Simulation summary

formula	system	functional	remark	q_IAO(C) in the ground state [e]
SiO2 on 4H-SiC(11-20)	C atom (bonded to 1 H at 1.09 Å and 3 Si at 1.86 to 1.87 Å; bonded to the added H; 0.7 Å into the 4H-SiC from the interface) at a Si vacancy with added 2 H (charge 0; 2.1 Å into the 4H-SiC from the interface) in a stack	hybrid DFT (HSE06)	one small model of the interface	-1.07